crystal, case, functional, result
gaseous ZnEt(nBu), name: butyl(ethyl)zinc, ωB97M-V//ωB97X-D3(BJ), "ΔE_relax (cation, neutral geometry → cation geometry) -0.47 eV"
gaseous AsN, name: arsenic mononitride, ωB97M-V//ωB97X-D3(BJ), "ΔE_relax (cation, neutral geometry → cation geometry) -0.08 eV; energy change on structural relaxation of the anion after vertical electron attachment -0.11 eV"